Simulation summary

Q: What does RPBE at r2SCAN's lattice give for a substitutional C atom adjacent to F in an interstitial position (C$_{\mathrm{Si}}$–F$_{\mathrm{i}}$) in diamond cubic silicon (No. 227) (charge -1, Cs but nearly C2v symmetry, local vibrational mode: the 2nd highest of 3)?
A: The harmonic wavenumber (64-site cell, one k-point) is 634 cm-1.